First-principles data

Q: What does r2SCAN give for the BaCa₂P₂(101̄1) surface (space group P3̄m1, #164) (7.2 Å thin film)?
A: The calculated band gap Eg is 2.05 eV.

Q: What does HSE06 give for a (100) slab of nickel disulfide (about 9 Å thick, with tellurium in place of the outermost sulfur)?
A: The calculated band gap Eg is 0.00 eV.

Task: estimate the HSE06 result for the scandium tantalate(100) surface (space group Pmn2₁, #31) (7.8 Å thin film).
Answer: calculated band gap Eg 6.09 eV

Task: estimate the HISS result for the (11-20) surface of Co3NiCu2 (space group P-6m2) (4.9 Å film).
Answer: calculated band gap Eg 0.00 eV

Q: What does HSE06 give for ZnHgSe₂ (space group Cm, #8)?
A: The calculated band gap Eg is 0.89 eV.

Task: estimate the PBEsol+DMFT result for a (001) slab of CaPdIn₂ (slab thickness of about 8 Å).
Answer: calculated band gap Eg 0.00 eV

Q: What does HSE06 give for Cu2HgSiS4 (space group I-42m)?
A: The calculated band gap Eg is 1.64 eV.

Task: estimate the HSE06 result for the Pd₄Ag(001) surface (space group Immm, #71) (6.9 Å thin film).
Answer: calculated band gap Eg 0.00 eV

Task: estimate the r2SCAN result for HgZn₃S₄ (space group Amm2, #38).
Answer: calculated band gap Eg 1.54 eV

Task: estimate the HSEsol result for the (010) surface of Mg2Zn3SSe4 (space group Cm) (6.0 Å film).
Answer: calculated band gap Eg 3.27 eV

Task: estimate the r²SCAN+rVV10 result for Ni2AuSn2 (space group P3m1).
Answer: calculated band gap Eg 0.00 eV

Q: What does LDA give for Ca₃Ag₂Zn (space group Cmmm, #65)?
A: The calculated band gap Eg is 0.00 eV.